Relaxed structures from a DFT study of H on N's site at the threading mixed (a+c) dislocation in AlN (P63mc)

They can include metastable forms and reference structures, such as a clean host or a free molecule. Learned potentials proposed many of the starting structures, and made any amorphous part.

The defect in the dipole's cell (Al336HN335), relaxed in r2SCAN:
672
Lattice="18.421 -18.8895 1.8583 18.7425 18.8895 -2.6399 0 0 9.9566" pbc="T T T"
N 13.65 11.687 -1.634
N 22.915 11.655 -1.534
Al 27.49 7.231 -1.425
N 16.759 11.722 -1.407
N 19.865 11.691 -1.395
Al 25.947 9.854 -1.273
N 21.604 14.375 -1.253
N 18.565 14.413 -1.191
N 15.541 14.48 -1.237
Al 26.065 4.578 -1.076
Al 24.438 7.209 -1.092
Al 13.547 9.888 -1.091
Al 15.127 7.185 -0.971
Al 22.888 9.872 -0.994
Al 24.478 12.523 -1.01
Al 23.025 4.528 -0.865
Al 18.267 7.209 -0.87
Al 21.371 7.203 -0.911
Al 16.681 9.905 -0.898
Al 19.805 9.891 -0.869
N 20.417 17.102 -0.94
N 17.343 17.155 -0.903
Al 27.877 2.016 -0.826
Al 16.83 4.512 -0.792
Al 19.949 4.521 -0.777
Al 15.195 12.647 -0.844
Al 21.432 12.57 -0.798
Al 31.388 1.205 -0.673
Al 24.808 1.872 -0.724
Al 18.34 12.596 -0.746
Al 34.492 0.975 -0.617
Al 18.658 1.824 -0.59
Al 21.737 1.83 -0.632
Al 17.077 15.326 -0.508
Al 20.13 15.285 -0.533
N 31.861 4.661 -0.32
Al 18.93 18.011 -0.233
Al 9.439 0.46 -0.066
Al 33.404 3.688 -0.1
N 7.095 4.423 -0.005
Al 6.556 0.785 0.067
Al 3.501 0.871 0.081
Al 13.174 -3.682 0.232
N 28.979 4.633 0.305
N 8.833 7.105 0.316
Al 5.432 3.543 0.399
N 10.377 4.277 0.495
N 27.44 7.248 0.454
N 10.401 9.901 0.483
N 8.731 -4.668 0.638
Al 8.62 3.442 0.613
N 25.905 9.881 0.612
Al 11.771 -6.378 0.706
N 31.037 -4.484 0.703
Al 30.548 3.869 0.729
Al 7.194 6.215 0.71
N 11.967 7.116 0.682
N 7.185 -7.278 0.794
Al 30.527 -6.271 0.754
N 26.049 4.557 0.805
N 24.417 7.211 0.795
N 13.553 9.898 0.828
Al 29.017 6.395 0.868
N 15.138 7.177 0.941
N 22.861 9.889 0.898
N 24.426 12.562 0.877
Al 10.262 -9.026 0.97
Al 10.282 -3.874 1.005
N 32.687 -1.605 0.977
N 13.673 4.414 0.977
N 23.033 4.514 1.027
N 18.274 7.204 1.033
N 21.367 7.202 0.984
Al 27.477 9.003 1.032
N 16.683 9.913 1.01
N 19.793 9.902 1.03
N 27.924 1.943 1.059
N 16.849 4.492 1.115
N 19.965 4.508 1.122
Al 10.362 6.131 1.063
N 21.393 12.598 1.099
N 15.182 12.654 1.07
Al 8.755 -6.416 1.205
N 5.845 -4.576 1.179
N 29.541 -0.575 1.247
N 31.409 1.349 1.22
N 24.838 1.837 1.174
Al 11.942 8.971 1.237
N 18.314 12.617 1.158
Al 32.471 -3.468 1.266
N 34.5 1.026 1.288
N 12.492 1.619 1.333
N 15.591 1.767 1.312
N 18.68 1.805 1.311
N 21.761 1.81 1.267
Al 25.984 6.344 1.289
N 26.599 -0.808 1.396
Al 27.618 3.735 1.352
Al 13.557 6.259 1.441
Al 24.418 8.984 1.369
N 20.062 15.324 1.365
N 16.986 15.352 1.396
N 7.802 -1.967 1.506
N 20.484 -0.899 1.503
N 23.55 -0.884 1.459
Al 12.15 3.447 1.549
Al 22.929 6.31 1.533
Al 15.099 9.001 1.507
Al 13.559 11.722 1.47
N 4.744 -1.832 1.623
N 11.312 -1.329 1.633
N 14.336 -0.991 1.631
N 17.413 -0.913 1.555
Al 24.603 3.643 1.606
Al 16.72 6.309 1.614
Al 19.842 6.312 1.637
Al 18.238 9.007 1.61
Al 21.344 8.988 1.565
Al 22.928 11.651 1.556
N 22.322 -14.384 1.72
N 19.203 -14.342 1.734
Al 7.402 -3.749 1.739
N 19.211 -3.61 1.733
N 22.287 -3.608 1.693
N 25.369 -3.576 1.717
N 28.46 -3.445 1.695
Al 34.288 -0.807 1.668
Al 31.305 -0.577 1.734
Al 15.312 3.586 1.723
Al 21.537 3.618 1.732
Al 16.723 11.715 1.654
Al 19.853 11.681 1.684
N 18.876 18.051 1.664
N 9.411 0.492 1.797
Al 26.439 1.014 1.807
Al 29.553 1.315 1.841
Al 18.441 3.616 1.771
N 33.38 3.77 1.772
Al 15.348 14.443 1.822
Al 21.578 14.355 1.833
N 16.144 -14.283 1.885
N 20.928 -11.687 1.872
N 24.077 -11.73 1.934
N 19.423 -8.995 1.949
N 22.541 -9.019 1.925
N 17.832 -6.31 1.948
N 20.922 -6.316 1.855
N 24.042 -6.317 1.881
N 16.157 -3.632 1.853
Al 23.34 0.932 1.891
Al 18.504 14.384 1.888
Al 18.845 -17.98 1.971
N 17.83 -11.652 1.968
Al 4.426 -3.642 2.002
Al 28.22 -1.645 2.014
N 6.564 0.824 1.957
Al 14.114 0.838 2.01
N 3.52 0.901 1.98
Al 17.177 0.902 1.982
Al 20.256 0.914 1.951
Al 33.025 1.984 2.032
N 16.339 -8.986 2.122
N 25.687 -9.022 2.054
N 27.196 -6.267 2.062
N 13.147 -3.757 2.098
Al 22.055 -1.791 2.141
Al 25.134 -1.746 2.107
Al 20.385 17.074 2.136
Al 20.732 -15.296 2.225
N 14.766 -11.618 2.238
N 14.774 -6.344 2.177
Al 18.985 -1.798 2.188
Al 11.169 0.528 2.181
Al 17.307 17.117 2.164
Al 17.66 -15.265 2.303
Al 23.865 -4.494 2.35
Al 15.926 -1.823 2.274
Al 9.484 -1.477 2.337
Al 6.354 -1.012 2.292
N 5.455 3.579 2.307
Al 22.472 -12.614 2.428
N 13.268 -8.98 2.44
Al 17.718 -4.508 2.439
Al 20.774 -4.506 2.35
Al 27.019 -4.403 2.38
Al 12.888 -1.969 2.394
Al 3.262 -0.921 2.36
Al 19.371 -12.585 2.452
Al 20.977 -9.904 2.505
Al 19.392 -7.203 2.51
Al 22.49 -7.211 2.473
N 8.635 3.447 2.504
N 30.42 3.725 2.497
Al 16.315 -12.547 2.637
Al 17.896 -9.886 2.611
Al 24.1 -9.924 2.552
Al 25.63 -7.188 2.575
N 11.719 -6.347 2.584
N 30.431 -6.334 2.614
Al 14.709 -4.555 2.646
N 7.223 6.235 2.62
N 11.727 -11.606 2.654
Al 16.338 -7.208 2.683
Al 8.193 1.604 2.66
Al 5.115 1.749 2.671
Al 2.033 1.803 2.678
N 28.957 6.367 2.747
Al 27.242 -9.946 2.763
N 10.152 -3.661 2.775
Al 31.967 4.609 2.8
Al 14.839 -9.864 2.871
N 10.21 -9 2.851
Al 28.786 -7.157 2.918
Al 30.586 -4.426 2.86
N 27.429 8.981 2.915
Al 13.295 -12.496 3.025
Al 13.297 -7.216 3.004
N 10.416 6.137 2.986
N 8.698 -6.362 3.084
Al 11.706 -4.56 3.104
N 32.306 -3.44 3.138
Al 7.1 4.386 3.06
N 27.521 3.669 3.217
N 25.932 6.313 3.175
N 11.969 8.977 3.156
Al 11.791 -9.862 3.257
N 24.38 8.968 3.257
Al 10.269 -7.253 3.449
N 12.136 3.457 3.442
Al 29.082 4.624 3.413
N 13.582 6.252 3.351
N 22.89 6.286 3.426
Al 8.807 7.103 3.38
N 15.104 9.025 3.415
N 22.911 11.656 3.444
N 13.548 11.819 3.376
N 24.541 3.605 3.496
N 16.713 6.303 3.518
N 19.818 6.297 3.537
N 18.234 9.011 3.513
N 21.325 8.983 3.46
N 7.297 -3.662 3.603
N 34.234 -0.783 3.56
N 31.297 -0.584 3.613
N 15.291 3.567 3.629
N 21.492 3.588 3.63
Al 10.419 4.31 3.581
Al 27.487 7.237 3.554
Al 10.375 9.933 3.563
N 16.731 11.744 3.566
N 19.855 11.695 3.583
N 26.397 0.978 3.706
N 29.518 1.28 3.733
N 18.408 3.593 3.674
Al 11.948 7.142 3.741
Al 25.945 9.856 3.706
N 21.59 14.375 3.726
Al 8.848 -4.626 3.758
N 23.295 0.896 3.791
N 18.524 14.411 3.788
N 15.367 14.505 3.75
N 18.861 -17.947 3.873
Al 7.231 -7.26 3.892
N 4.351 -3.595 3.893
N 28.183 -1.65 3.929
N 14.088 0.803 3.905
N 17.143 0.869 3.881
N 20.214 0.881 3.851
N 33.015 2.028 3.914
Al 26.064 4.58 3.901
Al 24.437 7.21 3.886
Al 13.503 9.956 3.885
N 22.018 -1.824 4.041
N 25.099 -1.779 4.007
Al 32.636 -1.719 4.029
Al 13.649 4.462 4.037
Al 15.114 7.208 4.005
Al 22.886 9.873 3.985
Al 24.476 12.523 3.969
N 20.409 17.1 4.037
N 20.749 -15.268 4.128
N 18.945 -1.833 4.086
N 11.151 0.558 4.055
Al 27.887 2.022 4.147
Al 23.026 4.528 4.113
Al 18.263 7.215 4.108
Al 21.37 7.204 4.067
Al 16.67 9.919 4.079
Al 19.801 9.893 4.109
Al 15.167 12.652 4.145
N 17.326 17.156 4.067
N 17.666 -15.232 4.198
N 20.744 -4.53 4.249
N 15.885 -1.863 4.17
N 9.428 -1.374 4.238
N 6.295 -0.957 4.194
Al 24.815 1.869 4.25
Al 16.827 4.519 4.185
Al 19.948 4.523 4.201
Al 18.329 12.594 4.237
Al 21.427 12.569 4.181
N 19.371 -12.564 4.348
N 22.486 -12.59 4.331
Al 5.854 -4.598 4.279
N 17.675 -4.537 4.331
N 23.849 -4.514 4.256
N 26.99 -4.425 4.325
N 12.87 -2.024 4.272
N 3.203 -0.874 4.259
Al 31.393 1.205 4.283
Al 21.74 1.83 4.345
N 20.972 -9.895 4.405
N 19.367 -7.212 4.406
N 22.48 -7.217 4.378
Al 29.561 -0.528 4.362
Al 34.485 0.966 4.351
Al 12.494 1.687 4.403
Al 15.575 1.8 4.388
Al 18.659 1.826 4.387
Al 20.113 15.285 4.443
N 16.3 -12.522 4.523
N 17.875 -9.878 4.504
N 24.112 -9.916 4.461
N 25.636 -7.194 4.491
N 14.646 -4.591 4.529
Al 23.532 -0.859 4.535
Al 26.586 -0.766 4.46
Al 17.037 15.334 4.453
Al 17.371 -17.043 4.593
N 16.295 -7.221 4.571
Al 28.513 -3.402 4.634
Al 7.747 -2.041 4.606
Al 17.397 -0.889 4.634
Al 20.465 -0.88 4.58
N 8.142 1.669 4.551
N 1.988 1.845 4.578
N 5.073 1.797 4.57
N 27.27 -9.947 4.683
Al 4.71 -1.864 4.702
Al 11.284 -1.207 4.729
Al 14.323 -0.948 4.708
N 31.888 4.682 4.664
Al 18.924 18.01 4.744
Al 19.243 -14.375 4.816
Al 22.345 -14.412 4.794
N 14.802 -9.867 4.756
N 28.792 -7.142 4.83
N 30.102 -4.309 4.777
Al 19.2 -3.592 4.812
Al 22.271 -3.588 4.766
Al 25.368 -3.541 4.764
N 13.255 -12.502 4.902
N 13.239 -7.242 4.888
Al 20.914 -6.303 4.933
Al 16.157 -3.606 4.939
Al 9.439 0.461 4.912
Al 33.411 3.686 4.881
Al 16.207 -14.321 4.975
Al 20.944 -11.699 4.95
Al 24.074 -11.739 5.003
Al 19.435 -8.993 5.031
Al 22.538 -9.014 4.999
Al 17.838 -6.297 5.032
Al 24.025 -6.297 4.955
N 11.621 -4.639 4.971
Al 6.556 0.785 5.045
N 7.099 4.428 4.976
Al 17.868 -11.665 5.055
N 11.744 -9.882 5.138
Al 25.673 -9.014 5.117
Al 27.172 -6.22 5.107
Al 3.501 0.871 5.06
Al 16.368 -8.982 5.211
Al 13.174 -3.682 5.21
Al 14.826 -11.634 5.331
N 10.21 -7.284 5.327
Al 14.796 -6.324 5.271
N 28.971 4.655 5.274
N 8.841 7.124 5.299
Al 5.434 3.546 5.378
N 27.438 7.254 5.434
Al 13.313 -8.99 5.535
N 10.378 4.283 5.475
N 10.422 9.965 5.483
Al 30.332 -6.037 5.566
N 8.728 -4.668 5.617
Al 8.622 3.445 5.593
N 25.904 9.883 5.59
Al 11.77 -6.377 5.684
Al 30.548 3.911 5.67
Al 7.201 6.224 5.689
N 11.968 7.132 5.659
Al 11.789 -11.629 5.751
N 7.183 -7.277 5.772
N 26.048 4.563 5.782
Al 29.016 6.408 5.848
N 24.415 7.213 5.772
N 13.546 9.939 5.792
Al 10.26 -9.024 5.948
N 15.133 7.189 5.914
N 22.861 9.889 5.876
N 24.427 12.563 5.856
Al 10.28 -3.874 5.983
N 32.655 -1.592 5.959
N 27.934 1.957 6.036
N 13.672 4.419 5.954
N 23.03 4.517 6.004
Al 10.366 6.14 6.04
N 18.273 7.206 6.01
N 21.366 7.203 5.962
Al 27.477 9.008 6.011
N 16.684 9.919 5.985
N 19.794 9.903 6.008
N 24.83 1.849 6.146
N 16.847 4.496 6.091
N 19.963 4.509 6.1
N 18.321 12.619 6.139
N 21.396 12.598 6.077
N 15.215 12.676 6.052
Al 8.753 -6.416 6.184
N 5.84 -4.576 6.158
N 29.542 -0.577 6.238
N 31.42 1.335 6.187
N 21.759 1.813 6.244
Al 11.952 8.991 6.214
N 26.558 -0.771 6.348
N 34.5 1.029 6.259
N 12.492 1.621 6.31
N 15.59 1.769 6.29
N 18.679 1.806 6.288
Al 27.62 3.75 6.327
Al 25.983 6.349 6.267
Al 24.417 8.985 6.347
N 20.07 15.326 6.339
N 17.01 15.367 6.344
Al 32.441 -3.361 6.377
N 23.541 -0.878 6.433
Al 13.557 6.266 6.418
Al 13.568 11.777 6.409
N 17.326 -17.004 6.49
H 28.092 -3.196 6.517
N 7.8 -1.966 6.484
N 17.412 -0.912 6.533
N 20.482 -0.897 6.479
Al 12.152 3.45 6.527
Al 22.928 6.312 6.511
Al 15.096 9.015 6.478
Al 21.344 8.989 6.543
Al 22.93 11.651 6.534
N 4.74 -1.833 6.601
N 11.312 -1.327 6.611
N 14.336 -0.99 6.609
Al 34.289 -0.793 6.64
Al 24.599 3.652 6.584
Al 16.718 6.313 6.59
Al 19.841 6.313 6.615
Al 18.238 9.007 6.589
Al 16.735 11.711 6.644
N 18.882 18.053 6.641
N 22.324 -14.382 6.699
N 19.205 -14.342 6.712
Al 7.399 -3.748 6.717
N 19.213 -3.608 6.71
N 22.288 -3.602 6.668
N 25.38 -3.559 6.682
Al 31.295 -0.541 6.729
Al 15.311 3.588 6.701
Al 18.439 3.618 6.748
Al 21.535 3.62 6.71
Al 19.858 11.681 6.665
N 20.927 -6.314 6.834
N 16.158 -3.631 6.831
N 9.411 0.492 6.775
Al 26.428 1.05 6.78
Al 29.59 1.422 6.848
N 33.381 3.761 6.754
Al 15.43 14.439 6.835
Al 21.583 14.356 6.81
Al 18.843 -17.981 6.949
N 16.148 -14.282 6.862
N 17.833 -11.651 6.947
N 20.93 -11.685 6.851
N 24.081 -11.724 6.913
N 19.426 -8.994 6.928
N 22.546 -9.015 6.903
N 17.834 -6.309 6.926
N 24.054 -6.306 6.865
N 6.563 0.824 6.935
Al 20.253 0.916 6.928
Al 23.336 0.939 6.868
Al 18.518 14.39 6.865
N 25.7 -9.007 7.029
N 27.222 -6.203 7.026
Al 4.418 -3.643 6.98
Al 28.147 -1.471 6.994
Al 14.114 0.839 6.988
N 3.518 0.9 6.958
Al 17.176 0.903 6.96
Al 33.028 1.978 7.011
N 16.342 -8.983 7.1
N 13.148 -3.756 7.076
Al 22.049 -1.786 7.119
Al 25.113 -1.725 7.087
Al 17.319 17.12 7.148
Al 20.39 17.075 7.114
Al 20.733 -15.296 7.203
N 14.772 -11.611 7.216
N 14.776 -6.343 7.155
Al 18.984 -1.797 7.166
Al 11.169 0.529 7.159
Al 17.661 -15.266 7.28
Al 20.774 -4.504 7.328
Al 23.852 -4.484 7.327
Al 15.926 -1.822 7.252
Al 9.484 -1.476 7.315
Al 6.352 -1.013 7.27
Al 3.258 -0.922 7.337
N 5.455 3.579 7.285
Al 19.373 -12.584 7.43
Al 22.476 -12.611 7.407
N 13.27 -8.978 7.419
Al 17.719 -4.507 7.417
Al 12.888 -1.968 7.372
N 30.406 3.683 7.434
Al 20.981 -9.901 7.483
Al 24.109 -9.917 7.53
Al 19.395 -7.202 7.489
Al 22.496 -7.208 7.453
Al 26.868 -4.442 7.458
N 8.636 3.447 7.483
Al 16.317 -12.547 7.614
N 11.731 -11.601 7.632
Al 17.898 -9.885 7.589
Al 25.648 -7.183 7.552
N 11.72 -6.346 7.562
N 30.502 -6.057 7.565
Al 14.71 -4.554 7.624
Al 8.193 1.603 7.638
Al 5.114 1.749 7.648
N 7.226 6.237 7.598
Al 27.261 -9.916 7.746
Al 16.34 -7.207 7.661
Al 2.032 1.802 7.656
N 28.962 6.353 7.728
Al 14.842 -9.86 7.85
N 10.211 -8.999 7.829
N 10.153 -3.66 7.753
Al 31.954 4.585 7.771
Al 28.883 -7.043 7.884
N 27.431 8.977 7.894
Al 13.303 -12.482 8.006
Al 13.298 -7.214 7.983
Al 7.1 4.386 8.037
N 10.418 6.134 7.962
N 8.698 -6.362 8.062
Al 11.707 -4.559 8.082
N 11.985 8.962 8.131
Al 11.793 -9.858 8.234
N 32.336 -3.421 8.221
N 27.522 3.666 8.195
N 25.933 6.312 8.153
N 24.382 8.967 8.235
N 13.586 6.244 8.329
Al 10.27 -7.252 8.427
N 12.136 3.455 8.42
Al 29.09 4.606 8.399
N 22.892 6.286 8.405
Al 8.81 7.103 8.355
N 15.134 8.984 8.387
N 21.329 8.981 8.438
N 34.256 -0.767 8.53
N 24.54 3.607 8.474
N 16.722 6.291 8.495
N 19.822 6.294 8.515
N 18.244 9.002 8.491
Al 10.394 9.929 8.525
N 7.299 -3.662 8.581
N 31.3 -0.573 8.599
N 15.292 3.564 8.608
N 21.492 3.588 8.608
Al 10.417 4.307 8.557
Al 8.849 -4.626 8.735
Al 30.673 -4.283 8.745
N 26.382 0.985 8.68
N 29.519 1.287 8.725
N 18.41 3.589 8.652
Al 11.95 7.13 8.72
N 28.117 -1.614 8.846
N 20.212 0.88 8.829
N 23.29 0.897 8.768
N 18.859 -17.949 8.851
Al 7.232 -7.259 8.871
N 4.354 -3.595 8.87
N 14.088 0.802 8.883
N 17.142 0.868 8.859
N 33.012 2.024 8.895
N 22.01 -1.824 9.019
N 25.081 -1.775 8.986
Al 32.67 -1.652 9.049
N 11.15 0.558 9.034
Al 13.649 4.457 9.016
N 20.749 -15.268 9.106
N 15.884 -1.864 9.148
N 18.942 -1.834 9.064
N 17.665 -15.232 9.175
N 20.74 -4.531 9.226
N 23.836 -4.512 9.228
N 9.428 -1.374 9.216
N 6.296 -0.957 9.172
N 3.206 -0.874 9.237
N 19.37 -12.564 9.326
N 22.487 -12.589 9.309
Al 5.856 -4.598 9.256
N 17.673 -4.539 9.309
N 26.93 -4.427 9.309
N 12.869 -2.025 9.251
Al 29.545 -0.548 9.327
N 20.974 -9.895 9.383
N 24.117 -9.915 9.437
N 19.368 -7.213 9.384
N 22.486 -7.217 9.355
Al 12.493 1.686 9.382
Al 15.574 1.797 9.366
N 16.298 -12.525 9.501
N 17.874 -9.879 9.482
N 16.294 -7.223 9.55
N 25.659 -7.195 9.463
N 14.646 -4.592 9.508
Al 23.521 -0.857 9.519
Al 26.563 -0.757 9.465
N 8.142 1.667 9.528
N 5.073 1.796 9.547
Al 17.37 -17.042 9.57
Al 7.748 -2.041 9.584
Al 17.395 -0.889 9.612
Al 20.461 -0.88 9.56
N 1.989 1.845 9.555
N 14.799 -9.872 9.736
N 27.281 -9.937 9.66
Al 22.263 -3.589 9.749
Al 28.489 -3.389 9.71
Al 4.712 -1.864 9.68
Al 11.284 -1.208 9.706
Al 14.323 -0.948 9.686
Al 19.242 -14.375 9.794
Al 22.345 -14.412 9.772
N 28.883 -7.092 9.805
Al 19.197 -3.593 9.791
Al 25.336 -3.532 9.783
N 13.249 -12.518 9.884
Al 20.944 -11.699 9.928
N 13.239 -7.244 9.866
Al 20.916 -6.304 9.911
Al 24.034 -6.297 9.931
N 11.621 -4.64 9.949
Al 16.156 -3.607 9.917
Al 16.205 -14.323 9.955
Al 17.866 -11.667 10.033
Al 24.075 -11.739 9.981
Al 19.435 -8.993 10.009
Al 22.539 -9.014 9.977
Al 17.838 -6.298 10.01
N 11.744 -9.887 10.116
Al 25.676 -9.015 10.1
Al 27.198 -6.231 10.113
Al 16.367 -8.985 10.19
Al 14.796 -6.325 10.249
Al 14.822 -11.642 10.311
N 10.211 -7.285 10.305
Al 13.312 -8.993 10.514
Al 11.789 -11.634 10.732
N 17.328 -17.001 11.469
